First-principles data

When the CH3CH2CH2 adsorbate on Mo(321) is calculated with r2SCAN+rVV10//rev-vdW-DF2 (remark: the same calculation in rev-vdW-DF2 missed its lab check), the formation energy w.r.t. CH4(g) + H2(g) is 0.71 eV.
We ran r2SCAN+rVV10//rev-vdW-DF2 on the cyclic adsorbate cyclo[CCHCH(O)CHCHCH] on a Rh(211) slab (remark: the same calculation in rev-vdW-DF2 missed its lab check; the slab's lower magnetic state isn't used) and found that its formation energy (gas-phase references: H2O, CH4, H2) is 6.47 eV.
We ran RPBE//rev-vdW-DF2 on CH2C(CH2)NC on the mixed nickel/silicon-terminated NiSi (111) surface (remark: the same calculation in rev-vdW-DF2 missed its lab check) and found that its formation energy (gas-phase references: CH4, NH3, H2) is 6.44 eV.
We ran optB88-vdW//rev-vdW-DF2 on the CH3CH2CHC adsorbate on Ir(211) (remark: the same calculation in rev-vdW-DF2 missed its lab check) and found that its formation energy w.r.t. CH4(g) + H2(g) is 2.31 eV.
When the H2 interstitial in amorphous In-Ga oxide with a cation ratio of In:Ga = 3:1 (mean over positions adjacent to cavities, electron chemical potential at the CBM, measured from H2 gas) is calculated with HSE06 (relaxed in HSE06) (remark: a learned potential made the glass; not checked against measurements), the formation energy of the 0 charge state without dissociation of H2 is 0.34 eV.
We ran HSE06 on the V_O+H complex in a-InGaO with In:Ga = 1:1 (site-averaged, N = 4, first shell 3 In + 1 Ga, E_C − E_F = 0, w.r.t. ½O2 and ½H2) (remark: a learned potential made the glass; not checked against measurements; some of its traps are shallow in r2SCAN, and may ionise in a larger cell) and found that its formation energy of the defect in the -1 charge state is 4.69 eV.
When the CH3C(CH)C(CH3)CHO adsorbate on Ru(10-15) is calculated with optB88-vdW//rev-vdW-DF2 (remark: the same calculation in rev-vdW-DF2 missed its lab check), the formation energy (gas-phase references: CH4, H2O, H2) is 3.95 eV.
When a substitutional fluorine impurity (F_O) in low-density (4.75 g cm⁻³) amorphous InGaZnO4 (site: O, original coordination: 3 In (2.11, 2.14, 2.26 Å), Fermi level: CBM, reference states: ½F2 and ½O2) is calculated with HSE06 (relaxed in HSE06) (remark: a learned potential made the glass; not checked against measurements; one site in one model), the formation energy of the defect in the +1 charge state is -1.14 eV and the formation energy of the defect in the -1 charge state is -0.77 eV.